{"compound": "Zr2GeSiO8", "space_group": "I-4, no. 82", "method": "mBJ", "remark": "doubtful", "reciprocal of the direction-averaged inverse hole effective mass [m_e]": 1.778}
{"compound": "Na2Bi2O3Se", "space_group": "Imm2, no. 44", "method": "DFT-PBE", "reciprocal of the direction-averaged inverse hole effective mass [m_e]": 1.000}
{"compound": "MnCr2O4", "space_group": "F-43m, no. 216", "method": "DFT-PBEsol", "remark": "doubtful", "reciprocal of the direction-averaged inverse hole effective mass [m_e]": 2.726}
{"compound": "Ba2Hf7Se16", "space_group": "R-3", "method": "DFT (LDA)", "reciprocal of the direction-averaged inverse hole effective mass [m_e]": 0.995}
{"compound": "Sn3Ge3N8", "space_group": "R-3m, no. 166", "method": "DFT-PBEsol", "reciprocal of the direction-averaged inverse hole effective mass [m_e]": 0.682}
{"compound": "TiSiO4", "space_group": "F-43m, no. 216", "method": "DFT-PBEsol", "remark": "doubtful", "reciprocal of the direction-averaged inverse hole effective mass [m_e]": 1.637}
{"compound": "AgBr", "space_group": "F-43m, no. 216", "system": "(001) in-plane biaxial strain of +1.5%", "expt.": "unstrained AgBr (Fm-3m): hole mass = 1.71 m_e (single crystal, polaron mass; one of two values from band anisotropy, cyclotron resonance)", "method": "PBEsol+D3(BJ)", "reciprocal of the direction-averaged inverse hole effective mass [m_e]": 0.442, "strain energy per atom [meV atom⁻¹]": 0.089, "average in-plane stress (tensile positive) [GPa]": 0.045}
{"compound": "HfZr2TiO8", "space_group": "I-42m, no. 121", "system": "uniaxially strained by -1.6% along [001]", "method": "DFT-PBE", "remark": "doubtful", "reciprocal of the direction-averaged inverse hole effective mass [m_e]": 1.708}